{"formula": "Cs6CuAgO2", "sg": "P-6m2", "xc": "PBEsol", "energy of mixing from Cs3AgO and Cs3CuO in the P63/mmc structure [meV/atom]": 0.271}